PBEsol run on Pt5NiGeSi2 (I-4m2), (100) surface, 5.8 Å film (remark: doubtful: the cell's symmetry or starting geometry may have kept it from a lower structure) finished: surface formation energy = 1.7 J/m^2
BEEF-vdW run on ScZr2Bi (Cmcm, #63), (001)-oriented surface, film 8.5 angstroms in thickness (remark: doubtful: it includes the strain energy of another functional's geometry) finished: surface formation energy = 1.3 J/m^2
HISS run on Ag3AsS4 (Pmn21, #31), (100)-oriented surface, film 15.5 angstroms in thickness (remark: doubtful: it includes the strain energy of another functional's geometry) finished: surface formation energy = 0.3 J/m^2
r2SCAN run on B2 VRu, (110)-oriented surface, film 10.5 angstroms in thickness finished: surface formation energy = 2.4 J/m^2